formula & space group & case & theory & mean tensile surface stress (τ$_{11}$ + τ$_{22}$)/2 [N/m] \\
\hline
In2Te & Cmcm & (021) surface, ending in In over In and Te & r²SCAN+rVV10 & 0.0 \\